DFT results

PBEsol on r2SCAN+rVV10 geometries predicts that a free-standing (-111) film of 6 cation layers cut from monoclinic (P21/c) HfO2 (bare, doped with 1 Ba for Hf and 1 O vacancy per 44 Å² cell, dopants in the outermost cation layer) (remark: not checked against measurements) has a solution energy (taking up rock-salt BaO and giving off monoclinic HfO2) of -1.125 eV per Ba and a change on doping in the vacuum-level step (face near the dopants minus far face) of -1.85 eV.